{"compound": "PbSnSeS2", "system": "2D sheet", "method": "LDA", "remark": "doubtful", "work function [eV]": 6.20}
{"compound": "TiO", "space_group": "P-6m2", "system": "(11-20) surface, 7.0 Å film", "lab value": "TiO (phase not stated): work function = 4.7 eV (photoemission spectroscopy)", "method": "PBEsol", "work function [eV]": 3.79}
{"compound": "Cr3AlO4Cl4", "system": "V_Cr^{0} (6-fold site) in a sheet, 24-atom simulation cell", "method": "LDA", "remark": "doubtful", "work function [eV]": 6.19}
{"compound": "hexagonal niobium diselenide (NbSe2)", "space_group": "P63/mmc", "system": "2D sheet, layer count 3", "method": "rSCAN", "work function [eV]": 5.15}
{"compound": "tetragonal SrCu2Sb2 (110)", "space_group": "P4/nmm", "system": "9.0 Å slab", "method": "optB86b-vdW", "work function [eV]": 4.18}
{"compound": "orthorhombic CoAgSn2 (100)", "space_group": "Pmn21", "system": "3.9 Å slab", "method": "PBEsol", "work function [eV]": 4.04}
{"compound": "omega-phase titanium (0001)", "system": "6.5 Å slab", "lab value": "Ti (hcp, P63/mmc): work function = 4.45 eV ((0001) face)", "method": "PBEsol", "work function [eV]": 3.39}
{"compound": "C11b molybdenum digermanide (101)", "system": "6.2 Å slab", "method": "r²SCAN", "work function [eV]": 4.86}
{"compound": "RuNiAl2", "system": "slab model of the (110) surface, roughly 10 Å in thickness, outermost Al sites occupied by Cu", "method": "PBEsol", "work function [eV]": 4.97}
{"compound": "hexagonal tungsten disilicide (0001)", "space_group": "P6222", "system": "11.0 Å slab", "lab value": "WSi2 (I4/mmm): work function = 4.62 eV", "method": "r²SCAN", "work function [eV]": 4.22}
{"compound": "monoclinic CoNiSi2 (001)", "space_group": "P21", "system": "4.5 Å slab", "method": "revPBE", "work function [eV]": 4.50}
{"compound": "tetragonal Sr2AgO4 (001)", "space_group": "I4/mmm", "system": "6.2 Å slab", "method": "AM05", "work function [eV]": 3.74}
{"compound": "CoPt", "system": "slab model of the (11-20) surface, t_film ≈ 8 Å, surface ∥ parent {110}_cubic, outermost Co → Ir", "method": "r²SCAN", "work function [eV]": 5.13}
{"compound": "tetragonal GeAlAsSe (110)", "space_group": "P4/mmm", "system": "10.9 Å slab", "method": "PBE", "work function [eV]": 4.26}
{"compound": "monoclinic NbWS4", "space_group": "Cm", "system": "2D sheet, 1-layer", "method": "PBE+D3(BJ)", "work function [eV]": 5.87}
{"compound": "orthorhombic TiPdSi2 (010)", "space_group": "Pmc21", "system": "9.5 Å slab", "method": "PBEsol", "work function [eV]": 4.71}